DFT results

| crystal | space group | method | bulk modulus K [GPa] |
|---|---|---|---|
| GeLa2Se | P4/mmm, No. 123 | r2SCAN+rVV10 | 67 |
| MnAu12Zn3 intermetallic | P-6m2, No. 187 | r2SCAN | 145 |
| CaCo3O(PO4)3 | P21/m | r2SCAN+U | 103 |
| copper aluminum bismuth antimonide (CuAl31Bi16Sb16) | C2, No. 5 | r2SCAN+rVV10 | 52 |
| CaGeSe2 | R-3m, No. 166 | r2SCAN+rVV10 | 58 |
| Er4Se3Si | I4/mmm, No. 139 | r2SCAN+rVV10 | 87 |
| Hf2MoIr intermetallic | Fm-3m, No. 225 | r2SCAN | 201 |
| Aurivillius-phase Bi4O15SrTi4 | Cmc2_1, No. 36 | r2SCAN | 88 |
| BaPb3O4 | P-3m1 | r2SCAN+rVV10 | 30 |
| Fe2Ge3O8 | C2/m, No. 12 | r2SCAN+U | 165 |
| Mn2Fe3Al4 intermetallic | I4/mmm, No. 139 | r2SCAN | 120 |
| CSSc2 | R-3m, No. 166 | r2SCAN | 132 |